We ran PBE on thallium zinc chloride (Tl2ZnCl4) [P21, #4] and found that its density is 4.564 g/cm³, its mean distance to the nearest neighbour is 2.553 Å, its lattice constant a is 7.184 Å, its lattice constant b is 7.325 Å, its lattice constant c is 9.009 Å and its β of the conventional cell is 109.0 °.
We ran PET-OMAD-S (machine-learned potential) on PbZrNSb [P3m1, #156] (remark: without LO-TO splitting) and found that its highest zone-center phonon is 595 cm-1.
In experiments on ScAlO3 (perovskite, Pnma), the density is 4.28 g/cm³. We ran PBE on scandium aluminum oxide (ScAlO3) [I4/mcm, #140] and found that its density is 4.140 g/cm³, its mean distance to the nearest neighbour is 1.925 Å, its lattice constant a is 5.170 Å, its lattice constant c is 7.200 Å and its mean distance from the Sc site to its 8 nearest neighbours is 2.392 Å.
We ran PBEsol on SmYO2F2 [R3m, #160] and found that its density of states at the Fermi level is 1.857 states/eV per atom, its spin polarisation near the Fermi level is 100 % and its largest spin moment on one atom is 4.920 μB.
When AuSn2 [I4/mmm] (-3.6% biaxial strain in the (001) plane, other dimensions held) is calculated with PBEsol, the mean distance to the nearest neighbour is 2.949 Å, the shortest distance from Au to its first shell of neighbours is 2.949 Å and the longest distance from Au to its first shell of neighbours is 3.146 Å.
We ran LDA on Co4Ni3Cu intermetallic [Pmmm, #47] (at 2 GPa) and found that its magnetic moment is 1.0 μB/atom.
We ran PBEsol on Hf2Sn2S7Se [Cm, #8] (biaxially strained by +2% in the (001) plane) and found that its volume is 24 Å³/atom.
We ran PBEsol on calcium vanadium nitride (Ca2VN3) [C2/c, #15] and found that its computed smallest direct gap is 1.829 eV.
When scandium aluminum nitride (ScAlN2) [I41/amd, #141] (biaxially strained by +1.6% in the (001) plane) is calculated with PBEsol, the volume is 10 Å³/atom.
As measured, KTa0.5Nb0.5O3 (alloy) has a band gap of 3.6 eV. We ran HSE06 on potassium tantalum niobium oxide (K2TaNbO6) [Amm2, #38] and found that its computed band gap is 3.1 eV.
When manganese iron aluminum antimonide (MnFeAlSb) [P21, #4] (uniaxial strain ∥ [001]: -3%) is calculated with PBE, the lattice constant a is 4.916 Å, the lattice constant b is 4.977 Å, the lattice constant c is 4.765 Å, the density is 7.394 g/cm³, the mean distance to the nearest neighbour is 2.506 Å and the shortest distance from Al to its first shell of neighbours is 2.466 Å.
We ran SevenNet-0 (machine-learned potential) on W7Co intermetallic [C2/m, #12] (remark: not the ground state) and found that its shear modulus (Hill average) is 33.60 GPa, its Young's modulus (Hill average) is 97.18 GPa, its Poisson's ratio (Hill average) is 0.446, its longitudinal speed of sound in a polycrystal is 4.405 km/s, its transverse speed of sound in a polycrystal is 1.372 km/s and its elastic Debye temperature is 186.0 K.